Simulation summary

bare AlN(10-10), ordered monolayer of the carboxylic acid C12H25NO2 (R-COOH → RCOO* + H*, R = 11-aminoundecyl, H* on a surface anion), 4.32 molecules per nm², 2 per cell by rev-vdW-DF2 (remark: this kind of calculation missed its lab check; such changes were mostly too negative) → ΔWF upon coating (vacuum-level offset, band bending not included) -0.95 eV
reaction Al(N(CH3)2)3* → Al(N(CH3)2)2* + N(CH3)2* on Al/Sc-terminated Al3Sc(111) precovered with 10.3 Sc per nm², periodic surface cell of 2.03 square nanometres by harmonic transition-state theory on r2SCAN+rVV10//rev-vdW-DF2 (remark: the same calculation in rev-vdW-DF2 missed its lab check on clean surfaces' barriers; the surface itself rearranges; may include the slab's own magnetism; may be too fast, as any rise to the separated fragments isn't counted) → lg(k_fwd/s⁻¹) at 200 °C 9.9, lg(k_fwd/s⁻¹) at 300 °C 10.4, lg(k_fwd/s⁻¹) at 400 °C 10.8, base-10 logarithm of the reactive sticking coefficient at 300 °C 0.0
zinc-blende GaAs, Nᵢ, charge -1, Cs symmetry, local vibrational mode: the 2nd highest of 3 by PBEsol at r2SCAN's lattice → vibrational wavenumber in the harmonic approximation using a cell with 64 sites and a single k point 605 1/cm
bixbyite Sc₂O₃, V_Sc, Sc site, CN = 6 (O), d_avg = 2.12 Å, M = 1 μB (q = +2), 0 μB (q = +1) by DFT (r2SCAN) (remark: the same atoms are lower as another defect; the spin is unsure; may be a broken-symmetry spin state; such energies were too low in their lab check) → vertical PL energy, conduction band electron captured by the defect at q = +2 3.60 eV, vertical absorption energy for exciting a valence band electron to the defect at charge +2 0.84 eV
TiN (Fm-3m), B step (close-packed, with a triangular microfacet) on the Ti-ended (111) surface, unreconstructed, one layer high, from the vicinal (331) surface with terraces 6.0 Å wide, second lowest-energy edge termination in PBEsol at midway chemical potentials, whose least coordinated atom is Ti with 2 neighbours, with 0.33 fewer N atoms per period than the crystal and its terraces would have by RPBE on rescaled PBEsol geometries (remark: the same calculation in r2SCAN+rVV10 missed its lab check; the unreconstructed terrace may be unstable against steps) → E_step per period (μ halfway between the pure-element limits) 674 meV, formation energy per unit length of step edge (chemical potentials centered between the pure-element bounds) 222.6 meV/Å, step energy per repeat unit under Ti-rich conditions (Δμ_Ti = 0 relative to elemental Ti) 162 meV, step energy per repeat unit under N-rich conditions (Δμ_N = 0 relative to elemental N) 1185 meV
diffusion of the interstitial N along the Σ9 (221)[1-10] symmetric tilt grain boundary in CsCl-type NiAl by RPBE (remark: not checked against measurements) → defect formation energy at the boundary minus that of the same defect in bulk NiAl -1.21 eV
bare (001) surface of the monoclinic polymorph of ZrO₂, ordered monolayer of the sulfonic acid C10H5F17O3S (R-SO3H → RSO3* + H*, R = 1H,1H,2H,2H-perfluorodecyl, H* on a surface anion), packing density 2.48 molecules/nm², 2 per supercell by optB88-vdW on rev-vdW-DF2 geometries (remark: this kind of calculation missed its lab check; such changes were mostly too negative; the surface may rebuild to a lower form; includes a rearrangement of the surface) → ΔWF upon coating (vacuum-level offset, band bending not included) -0.24 eV
an N dangling bond (backed by two Ga and one Al) near the interface of SiO2 on the polar faces of Al0.25Ga0.75N, 0.8 Å into the Al0.25Ga0.75N from interface 2, the N face, (000-1), of Al0.25Ga0.75N against SiO2, total charge 0, reaction: N-H + H′2 → N-H′ + HH′ by r2SCAN+rVV10 (remark: one path at one site in one model; not checked against measurements) → reactant-state energy measured from the neutral passivated site and a gas-phase H₂ molecule at infinite separation -0.12 eV, E_TS − [E(neutral passivated site) + E(H₂, gas)] 2.03 eV, energy of the final configuration relative to an isolated uncharged passivated centre and one H₂ molecule in vacuum -0.12 eV
SiO₂/Si(001) interface at a compressive biaxial strain of 1.5%, O atom (bonded to 2 Si at 1.62 to 1.64 Å with an angle of 131°; 2.5 Å from the defect's centre; 2.9 Å into the amorphous SiO2 from the interface) at an O vacancy (charge 0; 2.7 Å into the amorphous SiO2 from the interface) in a stack by PBEsol ΔSCF on HSE06 geometries (remark: atoms' shifts narrowly missed their lab check; one small model of the interface) → change in the same atom's O 1s binding energy on introducing the defect -0.30 eV, ΔE_B^initial(O 1s) vs. the same atom without the defect -0.05 eV, final-state (screening) contribution to the O 1s binding energy shift relative to the same atom in the defect-free structure -0.25 eV
the reaction N2H4* → 2 NH2* on Mo(110) precovered with 1.1 PhMe per nm², 1.75 nm² cell by harmonic transition-state theory on r2SCAN+rVV10//rev-vdW-DF2 (remark: the same calculation in rev-vdW-DF2 missed its lab check on clean surfaces' barriers; any barrier to entering the layer is left out) → log₁₀ of the reaction probability per gas-surface collision at 300 °C, without blocking by the layer 0.0
polar orthorhombic (Pca21) Hf₀.₂₅Zr₀.₇₅O₂ with Sr on 6.25% of the cation sites and compensating vacancies on 3.12% of the O sites, zero external stress, random alloy modelled by one Zr₂₃Hf₇Sr₂O₆₂ SQS by r2SCAN+rVV10 (remark: not checked against measurements) → calculated band gap E_g (counting any defect levels) 3.96 eV
alpha-GaN, nearest-neighbor B_Ga–V_Ga pair, charge 0, C1 symmetry, local vibrational mode: the 3rd highest of 6, in a phonon gap by HSE06 at r2SCAN's lattice (remark: its lab check passed, but had no case like this; the ground state's spin is unsure) → ν_harm 490 1/cm
solution-phase reaction Si(NH₂)₃(NHSiF₃) + H₃PO₄ → Si(NH₂)₄ + SiF₃(OP(O)(OH)₂) with water as the solvent, undissociated species, c = 1 mol/L, pure H2O as implicit solvent only by ωB97M-V/SMD//B3LYP-D4 (remark: checked against only a few measurements) → reaction Gibbs energy Δ_rG at 25 °C 5.8 kJ/mol, electronic energy difference ΔE_el (products minus reactants) 8.2 kJ/mol
lone Al atom adsorbed on Ru(0001) with both in-plane lattice constants expanded by 3% by r2SCAN+rVV10 (remark: this method missed its lab check on metal adatoms) → E_ads (vs. isolated atom, negative = bound) -4.766 eV
H/Si(001)-(2×1), H-covered everywhere but the reaction site, reaction Si4H10(g) → Si2H5* + Si2H5* (dissociative adsorption) at the two atoms of one dimer (bare Si and bare Si), 2.36 nm² simulation cell by rev-vdW-DF2//r2SCAN+rVV10 (remark: r2SCAN+rVV10 missed its lab check on barriers; a lower path may exist) → activation energy from the adsorbed state 0.57 eV, ΔE‡ measured from the infinitely separated reactants -0.18 eV, activation energy for the back reaction 2.48 eV, energetic span of the reaction path (largest rise from any state to a later one) 0.57 eV
single NH₃ on free-standing 1L 1H-MoS₂ (one molecule) with one Mo and all six of its S neighbours missing, chemisorbed by HSE06-D3(BJ) on r2SCAN+rVV10 geometries (remark: one such state, which may not be the lowest) → total m_spin 2 Bohr magnetons, largest antiparallel atomic moment, magnitude in the PAW sphere 0.50 Bohr magnetons, largest absolute atomic moment inside the PAW augmentation sphere 0.88 Bohr magnetons, calculated E_gap(Γ) for a sheet supercell of 74 atoms 0.77 eV
interfacial P in the Ir(111)/Al₂O₃(0001) coincidence interface (alpha polymorph of Al₂O₃, Al-terminated), solute coverage 1 atom per 0.77 nm², 3:1 coincidence cell, 30° rotation, Al₂O₃ strained -1.1% and -1.1% by DFT (PBEsol) (remark: not checked against measurements; an idealized interface, with no sites tried inside the Al2O3; the cell's two interfaces act on each other across the thin layer) → segregation energy at the most stable site, relative to a substitutional site in bulk Ir (negative = favorable segregation) -1.30 eV
Cd-doped rocksalt ZnS with 41.7% of the cation sites substituted, zero external stress, random alloy modelled by one Zn₂₈Cd₂₀S₄₈ SQS by DFT (LDA) (remark: the same calculation in r2SCAN+rVV10 missed its lab check) → energy relative to the wurtzite-type (B4) structure 359.9 meV per formula unit
diffusion of the interstitial O along the coincidence interface of Al-terminated θ-CuAl2(001) with O-terminated α-quartz SiO2(0001), 3:5 supercell match, relative rotation 15°, with the strain (3.5% and -0.4%) applied to SiO₂ by DFT (r2SCAN) (remark: this method missed its lab check; an idealized interface) → migration energy barrier in the [010] direction 2.07 eV, migration energy barrier in the [1̄00] direction 2.07 eV, migration barrier along the easiest direction, referenced to bulk 0.71 eV, migration barrier in the easiest direction minus the bulk's, plus the segregation energy -0.37 eV
atomic H adsorbed on Ru/Si-terminated CsCl-type RuSi(110) precovered with 16.5 Ru per nm², 0.97 nm² cell by r2SCAN+rVV10//rev-vdW-DF2 (remark: the same calculation in rev-vdW-DF2 missed its lab check on clean surfaces; the program warned about an electronic state) → formation energy referenced to gas-phase H₂ -1.09 eV, coverage-induced change in adsorption energy from the clean surface (positive if weaker) -0.81 eV
4H-SiC (P6₃mc), Ag_Si, 4H polytype, charge 0, spin 3/2, on the hexagonal site of Si, about C3v symmetry, nucleus: Ag with 4 C at 2.14 to 2.15 Å, part of the defect and with the most spin by hybrid DFT (HSE06) → net unpaired spin inside the atomic Voronoi polyhedron 0.464 electrons, atomic s spin population ρ_s (PAW sphere) -0.013 electrons, p-orbital spin population in the atom's PAW sphere 0.081 electrons, d-orbital spin population in the atom's PAW sphere 0.251 electrons, N_f↑ − N_f↓ in the atom's PAW sphere 0.002 electrons
Ir₅₀Ti₅₀ in amorphous form, melt-quench model, fixed atomic positions by r2SCAN + Kubo-Greenwood on PBEsol geometries (remark: this method missed its lab check on glasses; a learned potential made the glass) → residual resistivity 205 micro-ohm cm
reaction Ti(N(CH3)2)2Cl2* → Ti(CH3NCH2)(N(CH3)2)Cl2* + H* on Al-terminated Al3Ti(110) precovered with 5.0 C2H5 per nm², periodic surface cell of 1.4 square nanometres by RPBE//rev-vdW-DF2 (remark: the barrier may be too high, as the path starts above the reactants' lowest state; the program warned about an electronic state; the layer rearranges into a higher form than its reference, and a lower one may exist; it binds differently on the clean surface) → ΔE_TS relative to the clean surface (gas-phase reference for both) 1.51 eV
amorphous Mo₂C with one added Li atom, largest interstitial voids as initial sites, relaxed, arithmetic mean over sites by RPBE on r2SCAN geometries (remark: the same calculation in r2SCAN missed its lab check; a learned potential made the glass; single hops understate the barrier to diffusion) → lowest single-hop migration barrier 1.25 eV, E_sol(TS) of the lowest-barrier hop, ref. bulk Li 1.87 eV